PBE+D3(BJ) run on tetragonal Al2AsP (P-4m2) finished: static dielectric constant = 11
DFT-PBEsol run on trigonal ScInAl2N4 (P3m1), external pressure of 4.5 GPa finished: static dielectric constant = 11
DFT-PBE run on matlockite-type SrFBr, uniaxially strained by -2% along [110] finished: static dielectric constant = 9
DFT-PBEsol run on tetragonal Ba2F2ClI (P4mm), uniaxially strained by +0.5% along [110] finished: static dielectric constant = 9
DFT-PBEsol run on β-Si3N4, (11-20) plane strained biaxially by -0.8% finished: static dielectric constant = 8 [experiment: unstrained Si3N4 (β, P63/m): static permittivity 7.9 (ceramic, 298 K)]
DFT (r2SCAN) run on orthorhombic TiO2 (Pnma), [100], [010] shear strain component = +1.5% finished: static dielectric constant = 13 [experiment: unstrained TiO2 (phase not stated): static permittivity 96 (ceramic, at 6 GHz, ±5%)]
DFT-PBEsol run on rhombohedral CaCN2 (R-3m) finished: static dielectric constant = 8
DFT-PBE run on β-NaS (remark: doubtful) finished: static dielectric constant = 8